Calculated properties

Q: What does HSE06 give for Co on Hf's site in monoclinic HfO2 (space group P21/c) (in its lowest form at each charge) (remark: not checked against measurements)?
A: The relaxation volume in charge state -2 with the Fermi level at the valence band maximum is 2.1 Å³ and the relaxation volume in charge state -2 with the Fermi level at the conduction band minimum is 2.0 Å³.

Q: What does rev-vdW-DF2 give for an ordered monolayer of the alkyne C10H18 (R-C≡CH → RCC* + ½ H2, R = octyl) on bare Co(0001) substrate (3.81 molecules per nm², 1 per cell) (remark: this kind of calculation missed its lab check; such tilts were far too large)?
A: The chain tilt with respect to the substrate normal is 49 degrees.

Q: What does scalar-relativistic r2SCAN give for an isolated pair of neutral Al and Ar atoms (lowest electronic state found, positive if the Ar end is positive)?
A: The dipole moment at a separation of 1.5 Å is 5.30 D, the dipole moment at a separation of 1.6 Å is 5.14 D, the dipole moment at a separation of 1.8 Å is 4.63 D, the dipole moment at a separation of 2 Å is 3.93 D, the dipole moment at a separation of 2.2 Å is 3.16 D and the dipole moment at a separation of 2.4 Å is 2.43 D.

Q: What does HSE06 give for a substitutional Na impurity at the C site in 3C-SiC (charge +3, Na relaxed off the site) (remark: from a small supercell, whose images affect the defect strongly; rough, as an atom is too loosely held to be harmonic)?
A: The Na–Si stretching force constant for the 3 nearest Si atoms among the neighbors of Na and of its initial site is 8.1 eV/Å², the Na–C stretching force constant for the 3 nearest C atoms among the neighbors of Na and of its initial site is 2.6 eV/Å² and the Na–Si stretching force constant for the 4th nearest Si among the neighbors of Na and of its initial site is 1.8 eV/Å².

Task: estimate the dielectric-dependent r2SCAN hybrid on r2SCAN geometries result for the Lomer edge dislocation in ZnTe (space group F-43m) (Burgers vector 1/2⟨110⟩, line along ⟨110⟩, glide plane (001), lowest core structure found, dipole array with cores 21 Å apart) (remark: the same calculation in HSE06 missed its lab check; the crystal between the cell's cores is strongly sheared).
Answer: energy of the highest occupied state above the bulk valence band maximum, taken over both cores, for a bulk band gap of 2.5 eV 0.92 eV and energy of the lowest empty state with respect to the top of the bulk valence band, taken over both cores, at a bulk energy gap of 2.5 eV 1.58 eV

Q: What does r2SCAN+rVV10 give for a vacuum-separated Hf0.5Zr0.5O2 (100) slab containing 6 cation layers and constructed from the monoclinic structure (space group P21/c) (Hf and Zr in alternate planes, at +3% biaxial strain, bare) (remark: not checked against measurements)?
A: The mean bond length in cation plane 1 from each surface, averaged over both sides is 2.080 Å, the mean bond length in cation plane 2 from each surface, averaged over both sides is 2.146 Å and the mean bond length in cation plane 3 from each surface, averaged over both sides is 2.151 Å.

Task: estimate the r2SCAN with HSE06 band edges result for interstitial Ni in O2 Zr1 (space group Pca2_1) (in the growth that favours it most, with chemical potentials relative to the elements of 0 eV for Ni) (remark: a lower state may be missing; not checked against measurements).
Answer: E_form at the VBM (q = -2) 12.81 eV and midgap formation energy 2.56 eV

Q: What does HISS + transition-state theory with r2SCAN prefactors give for H interstitial in an amorphous In-Zn mixed oxide (In:Zn = 5:1 by moles of metal) (remark: a learned potential made the glass; the activation energy is too high, to judge by measurements)?
A: The inter-sample standard deviation of the diffusivity activation energy, charge state +1, between 100 and 400 °C is 0.14 eV.

Q: What does transition-state theory on HSE06-D3(BJ)//r2SCAN+rVV10 give for the reaction Sb (second layer) + Ge (top layer) → Sb (top layer) + Ge (second layer) (direct exchange between the top two layers; the two bonded atoms swap places directly, with no adatom or vacancy to help) on clean Ge(001)-(2×1) (2.56 nm² cell) (remark: not checked against measurements; a bare dimer is flat rather than buckled in some state; its electronic state is in doubt; the reference surface relaxed to a lower form)?
A: The log k (base 10, s⁻¹), 300 °C is 0.2, the log k (base 10, s⁻¹), 400 °C is 2.2 and the log k (base 10, s⁻¹), 500 °C is 3.6.

Task: estimate the r2SCAN-D4//PBE0-D3(BJ) result for the gas-phase reaction WF(OH)5 → W(OH)5 + F.
Answer: bond dissociation enthalpy at 298 K 465.9 kJ mol⁻¹

Q: What does r2SCAN give for an O atom (bonded to 2 In and 1 Zn; 3.08 Å from the defect) at interstitial H (charge -1; as H on metal; nearest metals In at 1.7 Å, Ga at 1.9 Å, Zn at 2.9 Å, Ga at 3.0 Å and Ga at 3.2 Å) in amorphous In-Ga-Zn oxide (In:Ga:Zn = 3:1:2) (remark: not checked against measurements; a learned potential made the glass; usually not the lowest form at this charge; without the cell's charged background, about 0.2 eV higher per unit of positive charge; with the core hole its sign may differ)?
A: The initial-state chemical shift of the O 1s binding energy from its mean in the defect-free film is -0.74 eV and the ΔEB(O 1s, initial state) with respect to the same site in the defect-free cell is -0.19 eV.

Q: What does HSE06 give for interstitial C in alpha-quartz SiO2 (space group P3_221) (charge +1, spin 1/2, about C1 symmetry, nucleus: O with 2 Si at 1.58 to 1.63 Å, 3.67 Å from the atom with the most spin) (remark: a lower, rearranged state exists)?
A: The p-projected spin magnetization within the atom's PAW sphere is 0.014 electrons.